Computed values

* TaVAl (Imma): HSE06 atomic volume 15.3 Å^3/atom
* Ti2Te (P6_3/mmc): MACE-MPA-0 (machine-learned potential) atomic volume 20.5 Å^3/atom